Q: What does r²SCAN, from the Fermi surface give for tetragonal tantalum tetratelluride [P4/mcc, tetragonal]?
A: The mean plasma frequency is 2.37 eV.

Q: What does r²SCAN+rVV10, from the Fermi surface give for orthorhombic LiCuTe2 [Pmm2, orthorhombic]?
A: The mean plasma frequency is 5.04 eV.

Q: What does r²SCAN, from the Fermi surface give for tetragonal V2Fe4H [P4/mmm, tetragonal]?
A: The mean plasma frequency is 4.22 eV.

Q: What does r²SCAN+rVV10, from the Fermi surface give for tetragonal Ca5Au2Cd [I4/mcm, tetragonal]?
A: The mean plasma frequency is 3.15 eV.

Q: What does r²SCAN, from the Fermi surface give for monoclinic Pt5P2 [C2/c, monoclinic]?
A: The mean plasma frequency is 3.46 eV.

Q: What does r²SCAN+rVV10, from the Fermi surface give for NdPt3Be2 [P6/mmm]?
A: The mean plasma frequency is 5.47 eV.

Q: What does r²SCAN+rVV10, from the Fermi surface give for tetragonal HfNi4As2 [P4_2/mnm, tetragonal]?
A: The mean plasma frequency is 3.41 eV.

Task: estimate the r²SCAN+rVV10, from the Fermi surface result for trigonal Zr2BCl2 [P-3m1, trigonal].
Answer: mean plasma frequency 3.80 eV

Q: What does r²SCAN, from the Fermi surface give for rhombohedral PtTe [R-3m, rhombohedral]?
A: The mean plasma frequency is 6.33 eV.

Q: What does r²SCAN+rVV10, from the Fermi surface give for monoclinic Mo2SbS2 [P2_1/m, monoclinic]?
A: The mean plasma frequency is 2.68 eV.

Task: estimate the r²SCAN, from the Fermi surface result for hexagonal CaAu2Zn3 [P6/mmm, hexagonal].
Answer: mean plasma frequency 6.45 eV

Task: estimate the r²SCAN, from the Fermi surface result for monoclinic Dy2Sc3S6 [C2/m, monoclinic].
Answer: mean plasma frequency 4.25 eV

Q: What does r²SCAN+rVV10, from the Fermi surface give for hexagonal YRh3Si2 [P6/mmm, hexagonal]?
A: The mean plasma frequency is 4.87 eV.

Task: estimate the r²SCAN+D4, from the Fermi surface result for BiTa2Se4 [R-3m].
Answer: mean plasma frequency 3.52 eV

Task: estimate the r²SCAN, from the Fermi surface result for hexagonal barium titanium selenide.
Answer: mean plasma frequency 1.18 eV

Task: estimate the r²SCAN, from the Fermi surface result for CsCu4P2 [R-3m].
Answer: mean plasma frequency 3.88 eV

Task: estimate the r²SCAN+rVV10, from the Fermi surface result for hexagonal Ca2Au2SiAs [P-6m2, hexagonal].
Answer: mean plasma frequency 4.08 eV

Task: estimate the r²SCAN+rVV10, from the Fermi surface result for trigonal Rb2K2I [P-3m1, trigonal].
Answer: mean plasma frequency 2.82 eV

Q: What does r²SCAN, from the Fermi surface give for cubic ScMo3C3 [Pm-3m, cubic]?
A: The mean plasma frequency is 4.17 eV.

Task: estimate the r²SCAN+rVV10, from the Fermi surface result for monoclinic K2BaNi2P2 [C2/m, monoclinic].
Answer: mean plasma frequency 2.41 eV

Q: What does r²SCAN, from the Fermi surface give for cubic LiYIn2 [Fm-3m, cubic]?
A: The mean plasma frequency is 5.04 eV.

Q: What does r²SCAN+rVV10, from the Fermi surface give for LiBi [Pnma]?
A: The mean plasma frequency is 5.45 eV.

Q: What does r²SCAN+rVV10, from the Fermi surface give for TaNb5Te4 [P4/mmm]?
A: The mean plasma frequency is 4.14 eV.

Q: What does r²SCAN+rVV10, from the Fermi surface give for trigonal SrInI [P-3m1, trigonal]?
A: The mean plasma frequency is 1.64 eV.

Q: What does r²SCAN, from the Fermi surface give for rhombohedral La3Pt2 [R-3, rhombohedral]?
A: The mean plasma frequency is 2.10 eV.

Q: What does r²SCAN, from the Fermi surface give for rhombohedral CsZnGa6 [R-3m, rhombohedral]?
A: The mean plasma frequency is 2.84 eV.

Q: What does PBEsol, from the Fermi surface give for trigonal Th4Si3Te2 [P-3m1, trigonal]?
A: The mean plasma frequency is 3.47 eV.

Q: What does r²SCAN, from the Fermi surface give for orthorhombic TiPdSi [Pnma, orthorhombic]?
A: The mean plasma frequency is 1.04 eV.

Q: What does r²SCAN, from the Fermi surface give for Sc6OsTe2 [P-62m]?
A: The mean plasma frequency is 1.72 eV.

Q: What does r²SCAN, from the Fermi surface give for LaRhGe [Pnma]?
A: The mean plasma frequency is 1.56 eV.

Task: estimate the r²SCAN, from the Fermi surface result for orthorhombic La4As3Te [Cmmm, orthorhombic].
Answer: mean plasma frequency 3.22 eV

Q: What does r²SCAN, from the Fermi surface give for trigonal TiRe2 [P-3m1, trigonal]?
A: The mean plasma frequency is 6.61 eV.